DFT results

Compound, System, Method, Remark, Result
clean (100) surface of TiN, "RuO4 adsorbed on a full inhibitor layer of 1-hexyne (bound by BuCCH → C6H9* + ½ H2; 5.6 per nm²), less one molecule per cell,, 1.78 nm² cell", r²SCAN+rVV10, "not checked against measurements; its electronic state is in doubt; the adsorbed precursor is ionized, so this holds only at about one per cell", "adsorption energy for molecular (undissociated) adsorption, negative if favorable -1.03 eV"
Cu(111) (clean surface), "reaction AlHMe2 → AlMe2* + H* (AlHMe2 = hydridodimethylaluminium) at a full inhibitor layer of butanethiol (bound by BuSH → C4H9S* + ½ H2; 6.1 per nm²), 1.48 nm² cell", r²SCAN+rVV10, -, partial charge of the reacting Cu atom at the transition state from Bader analysis 0.00 e; partial charge of the reacting Al atom at the transition state from Bader analysis 2.35 e; partial charge of the reacting H atom at the transition state from Bader analysis -0.39 e
amorphous HfO2 with 6.7 F per nm², "reaction [C4H9S]* + MoO2Cl2 → Cl* + [C4H9S]MoO2Cl at a full inhibitor layer of butanethiol (bound by BuSH + F* → C4H9S* + HF; 4.2 per nm²), less one molecule per cell,, 1.19 nm² cell, gas at 10 Pa", transition-state theory on r²SCAN+rVV10, "not checked against measurements; from a constrained structure, not a true saddle; one patch of a glass that a learned potential made; other bonds change too; the slab has a lower form; the true top may be higher; with estimated vibrations", "log kb (base 10, backward reaction, s⁻¹) at 400 °C 9.1"
Ru(0001) (clean surface), "reaction [C6H6N]* + HfCp2Me2 → Me* + [C6H6N]Hf(C5H5)2Me* (HfCp2Me2 = bis(cyclopentadienyl)dimethylhafnium) at a full inhibitor layer of aniline (bound by aniline → C6H6N* + ½ H2; 1.9 per nm²), less one molecule per cell,, 1.57 nm² cell, gas at 10 Pa", transition-state theory on optB88-vdW//r²SCAN+rVV10, "not checked against measurements; from a constrained structure, not a true saddle; the product can fall back, so it assumes a further step that takes 1 s; with estimated vibrations", "log10 of the net turnover frequency in s⁻¹ at 150 °C, neglecting competing reactions 4.0; log10 of the net turnover frequency in s⁻¹ at 250 °C, neglecting competing reactions 1.8; log10 of the net turnover frequency in s⁻¹ at 350 °C, neglecting competing reactions -0.8"